compound & space group & system & method & remark & result \\
\hline
fluorine incorporated in place of oxygen in an amorphous In-Ga-O network (In-to-Ga ratio of 2 to 1) & - & at an O site originally bonded to Ga at 1.92 Å, Ga at 1.93 Å, In at 2.12 Å, In at 2.17 Å & DD-PBE0 & a learned potential made the glass; not checked against measurements; one site in one model & Fermi level, counted upwards from the conduction band minimum, at which the ion takes two electrons and parts into a neutral O vacancy and a distant ion (charge +1) 0.43 eV \\
entrance-channel complex of the gas-phase Ga(CH$_3$)$_3$ + CH$_3$CH$_2$OH → Ga(CH$_3$CH$_2$O)(CH$_3$)$_2$ + CH$_4$ protolysis & - & singlet & ωB97M-V//ωB97X-D3(BJ) & not checked against measurements & enthalpy change from the free reactants at 298 K -54.1 kJ mol⁻¹ \\
•Si≡Si3 defect near the HfO$_2$/Si(001) interface & - & 0.6 Å into the Si from interface 1, the upper (001) face of Si against HfO2, total charge 0, reaction: Si-H + NH3 → Si-NH2 + H2 & RPBE & one path at one site in one model; the bonds that change differ from those named; not checked against measurements & E(initial) w.r.t. isolated passivated site (q = 0) + gas-phase NH$_3$ 1.54 eV; energy of the activated complex (ref. charge-neutral passivated site alone and free NH$_3$) 1.90 eV; final-state energy relative to the isolated neutral passivated site and gas-phase NH$_3$ 1.41 eV \\
atomic F on the Ir(100) surface & - & 1.7 F atoms/nm², most stable site & RPBE on rescaled rev-vdW-DF2 geometries & the same calculation in rev-vdW-DF2 missed its lab check on pure metals; the real surface reconstructs, unlike this one & energy of HF(g) → adsorbed F + ½ H$_2$(g), negative if exothermic 0.24 eV \\
hafnium nitride & Fm$\bar{3}$m & vanadium substitutional on hafnium, rich limits set by the pure elements or spontaneous vacancies, ignoring other compounds & RPBE on r2SCAN geometries & not checked against measurements & solution energy of V under Hf-rich conditions, relative to bulk V 1.01 eV; solution energy of V under N-rich conditions, relative to bulk V 0.25 eV \\
bare Cu(100) & - & one impact of a neutral 50 eV Ar atom, incident along the normal, on a line that passes 0.95 Å from Cu at the top and 1.75 Å from Cu at the top, slab at 0 K, depths below the host's highest atom, negative above it & r2SCAN molecular dynamics & one trajectory, not a mean & projectile depth in the 0.8 fs snapshot -3.87 Å; projectile depth in the 5 fs snapshot -3.22 Å; projectile depth in the 9.2 fs snapshot -2.57 Å; projectile depth in the 13.4 fs snapshot -1.92 Å; projectile depth in the 17.7 fs snapshot -1.27 Å; projectile depth in the 21.7 fs snapshot -0.78 Å \\
2×1-reconstructed Si$_{0.5}$Ge$_{0.5}$(100) surface, one Cl per dimer atom & - & etch step Cl2(g) → 2 Cl (together on the site's own Si), with the surface's Ge-Si (the named bond) and Si-Cl parted, and Ge-Cl formed (the first reaction of Cl2 near the Si-Ge back bond of (*Ge)(*Si)SiCl2; once the site has reacted with 1 Cl2), 1.22 nm² cell & r2SCAN+rVV10 & includes the strain of a crowded layer; one random arrangement of the alloy & Cl-Cl distance at the transition state, a bond that the reaction breaks 2.11 Å; lower bound on the magnitude of the transition-state imaginary frequency 86 1/cm \\
amorphous InGaZnO_x (In/Ga/Zn molar ratio 2/3/1) & - & O atom (bonded to 2 In and 1 Ga at 1.81 to 2.18 Å), defect-free, quenched sample 8 & r2SCAN & such values missed their lab check; a learned potential made the glass & C_Q(¹⁷O) 5.52 MHz; asymmetry parameter η of the electric field gradient tensor 0.31 \\
RuTi & Pm-3m & Mn migration by the vacancy mechanism, on Ti's site, paired with a vacancy of Ti & r2SCAN & this method missed its lab check; may not be converged with the cell's size; an upper bound; a lower path may be missing & extrinsic diffusion activation energy (fixed vacancy concentration) 2.85 eV \\
a-SiBCN containing 8 at.% H (Si$_{28}$B$_{24}$N$_{54}$C$_8$H$_{10}$ cell) & - & reaction B-C + HBr → B-Br + H-C of one molecule with one B-C bond, at one 1.57 Å bond picked as typical, with the attacked B bonded to 2 N and 1 C, and the leaving C to 2 B and 2 Si at angles of 108°, 113° and 114° to the bond, with the molecule beside it, before it reacts & r2SCAN+rVV10 & the glass is a bond-switching model & B–C distance for the scissile bond (attacked to departing atom) 1.61 Å; d(B–Br) between the attacked atom and the Br from the molecule 2.16 Å; interatomic distance between the reacting molecule's Br and the migrating H 1.48 Å; r(leaving C···transferred H) 3.85 Å \\
Si-Si bond breaking in SiF-Si by OH⁻/N(CH$_3$)$_4$⁺ in water, corner site, ten-atom Si cage with H termination, (111)-face cluster model & - & 3 further explicit waters, etchant at 1 mol/L, its parts already together, associative path & ωB97M-V/SMD//B3LYP-D4 & this method missed its lab check & G(reactant complex) − G(separated reactants) at 25 °C 24.8 kJ mol⁻¹; Gibbs free energy of the first transition state (Si-O bond formation) relative to the separated reactants at 25 °C 42.2 kJ mol⁻¹; free energy of the adduct intermediate relative to the isolated reactants at 25 °C -25.8 kJ mol⁻¹; free-energy change at 25 °C on going from the separated reactants to the second transition state (in which Si–Si breaks and H is transferred) 4.9 kJ mol⁻¹; Gibbs free energy of the product complex relative to the separated reactants at 25 °C -97.9 kJ mol⁻¹ \\
SrF2(111) & - & reaction Sr* + 2 F* + CH3COOH(g) → Sr vacancy + SrF(CH3COO)(g) + HF(g) at a top Sr atom (originally bonded to 7 F), 1.29 nm² cell & HSE06-D3(BJ)//r2SCAN+rVV10 & r2SCAN+rVV10 missed its lab check on which materials etch & overall reaction energy per atom removed 6.25 eV \\
SiC (polytype 4H, P63mc) with 7.6×10²⁰ cm⁻³ of Tl impurities at 1.56% occupancy of the C sublattice & - & periodic array of neutral dopants, site beside 4 Si (hexagonal), at the undoped r2SCAN lattice, site symmetry 3m, no spin-orbit coupling & TASK on r2SCAN geometries & not checked against measurements; another form is close in energy, and other methods may prefer it & root-mean-square matrix element for hole scattering by dopants, multiplied by the cell volume, at wavevector transfer 0.59 Å⁻¹ and 0.14 eV from the band edge 110 eV Å³ \\
A-lanthanum oxide & - & silicon-aluminum pair (Si$_\text{La}$–Al$_\text{La}$), charge -1, atom: Al with 4 O at 1.76 to 1.81 Å, part of the defect & HSE06 ΔSCF on r2SCAN geometries & such values missed their lab check, which had only other elements & Al 2p XPS chemical shift vs. Al on the La site (q = 0) -0.30 eV \\
alpha-quartz silica & P3$_2$21 & hydrogen-zirconium pair (H$_\text{i}$–Zr$_\text{Si}$), net spin 1 μB at charge 0 and 0 μB at charge -1, in a metastable form at charge 0 & HSE06 + one-dimensional multiphonon theory & one charge is never the lowest (negative U); one vibration describes it poorly; depends on where the coupling is taken; such values missed their lab check badly, and real capture can be far faster & direct nonradiative multiphonon electron capture cross section at T = 300 K, initial charge state 0 1.7e-14 cm²; direct nonradiative multiphonon electron capture cross section at T = 150 K, initial charge state 0 1.7e-14 cm²; direct nonradiative multiphonon electron capture cross section at T = 450 K, initial charge state 0 2e-14 cm²; direct multiphonon rate coefficient for electron capture at T = 300 K into the defect with initial charge q = 0 2.9e-07 cm³/s; activation energy of the electron capture cross-section near 300 K, charge state 0 0.01 eV \\
reaction CO* → C* + O* on Al/Cu-terminated θ-CuAl2(101) & - & - & rev-vdW-DF2 & - & d(C–O) at the transition state for the bond being cleaved 1.94 Å; magnitude of the TS imaginary frequency with the slab atoms held fixed 337 1/cm; net charge on the adsorbate at the saddle point (Bader partitioning) -3.17 e; ZPE(TS) − ZPE(reactant state) -0.02 eV \\